{"compound": "α-AlF3(01-12) with a single AlF3 ad-unit", "system": "reaction Al* + 3 F* + 2 C2H6(g) → AlF(C2H5)2(g) + 2 HF(g) at the added Al atom (originally bonded to 5 F), 1.92 nm² cell", "method": "r2SCAN+rVV10", "remark": "this method missed its lab check on which materials etch", "overall reaction energy per atom removed [eV]": 7.52}
{"compound": "HfF4(100) with a single extra HfF4 formula unit", "system": "reaction Hf* + 4 F* + 3 Sn(acac)2(g) → HfF(acac)3(g) + 3 SnF(acac)(g) at the added Hf atom (originally bonded to 6 F), 1.52 nm² cell", "method": "r2SCAN+rVV10", "remark": "this method missed its lab check on which materials etch", "overall reaction energy per atom removed [eV]": 1.12}
{"compound": "bulk solid ZrF4", "space_group": "C2/c", "system": "etch reaction ZrF4(s) + pyridine(g) → ZrF4(py)(g) (py = pyridine)", "method": "r2SCAN+rVV10", "overall reaction energy per atom removed [eV]": 1.46}
{"compound": "amorphous Al2O3 with 7.2 F/nm²", "system": "reaction Al* + 3 F* + 2 Al(CH3)3(g) → Al vacancy + 3 AlF(CH3)2(g) at a top Al atom (originally bonded to 2 O and 2 F), 1.11 nm² cell", "method": "rev-vdW-DF2//r2SCAN+rVV10", "remark": "r2SCAN+rVV10 missed its lab check on which materials etch; one patch of a glass that a learned potential made; the surface is metastable, as it has a lower form", "overall reaction energy per atom removed [eV]": 2.18}
{"compound": "chlorinated (-111) facet of m-HfO2 carrying 9.2 Cl per square nanometre", "system": "reaction Hf* + 4 Cl* + 2 NH3(g) → Hf vacancy + HfCl4(NH3)2(g) at a top Hf atom (originally bonded to 4 O and 3 Cl), 1.31 nm² cell", "method": "HSE06-D3(BJ)//r2SCAN+rVV10", "remark": "not checked against measurements; includes the strain of a crowded layer; may include a rearrangement of the surface", "overall reaction energy per atom removed [eV]": -0.10}